formula, case, theory, remark, activation energy of non-dissociative desorption at 250 °C (Arrhenius) [eV], log10 of the molecular desorption rate constant in s⁻¹ at 150 °C, log10 of the molecular desorption rate constant in s⁻¹ at 250 °C, log10 of the molecular desorption rate constant in s⁻¹ at 350 °C
clean TiN(100), "tricarbonyl(cycloheptatriene)molybdenum adsorbed on a full inhibitor layer of 3-hexyne (bound by hexyne → C6H9* + ½ H2; 2.8 per nm²), A = 1.78 nm² per cell", transition-state theory on optB88-vdW//r2SCAN+rVV10, not checked against measurements; with estimated vibrations, 0.67, 9.9, 11.4, 12.5